According to LAK on r2SCAN geometries, an O atom (of a hydroxyl; neighbours Ga at 1.84 Å (which has 4 O), Zn at 2.00 Å (4 O); H at 0.973 Å; 0.97 Å from the defect) at interstitial H (charge +1; as a hydroxyl; nearest metals Ga at 2.5 Å, Zn at 2.6 Å, Ga at 3.2 Å, Zn at 3.3 Å and Ga at 3.3 Å) in amorphous Ga-Zn oxide (Ga:Zn = 2:1) (remark: such values missed their lab check; a learned potential made the glass; includes a lasting rearrangement of the glass; the sign means little, as η is near 1) has a C_Q (e²qQ/h) of ¹⁷O of 7.02 MHz and an electric field gradient asymmetry parameter of 0.94.
At the r2SCAN+rVV10 level, the polar Pca2₁ phase of Hf0.5Zr0.5O2 with 9.38 cat.% Y and 9.38 cat.% V (stress-free, one quasi-random Hf13Zr13Y3V3O64 cell, single domain, axis 1 the long one and 3 along the polarization as counted from fluorite) (remark: not checked against measurements; the polar phase is strongly distorted) shows a piezoelectric constant e31 of -3.21 C m⁻², a piezoelectric constant e32 of -2.72 C m⁻², a piezoelectric constant e15 of -0.96 C m⁻² and a piezoelectric constant e24 of 0.71 C m⁻².
At the HSE06-D3(BJ)//r2SCAN+rVV10 level, the etch reaction HfF4(s) + 2 Hdmae(g) → HfF2(dmae)2(g) + 2 HF(g) (dmae = 2-dimethylaminoethoxide) of solid HfF4 (C2/c) (remark: only r2SCAN+rVV10 has a lab check's verdict) shows an overall energy of reaction per atom etched of 2.10 eV.
According to DD-PBE0 on HSE06 geometries, a magnesium–zirconium defect pair (MgHf–ZrHf) in m-HfO2 (charge -1, spin 1/2, about C1 symmetry, nucleus: O with 3 Hf at 2.03 to 2.16 Å, 2.82 Å from the atom with the most spin) (remark: this charge is never the stable one) has an isotropic part of the ¹⁷O hyperfine tensor of -6.15 MHz, a ¹⁷O anisotropic hfi parameter (A∥ − a)/2 of -6.82 MHz, an eQV_zz/h at the ¹⁷O nucleus of -1.04 MHz and a site spin magnetisation (Voronoi-cell integration) of 0.038 electrons.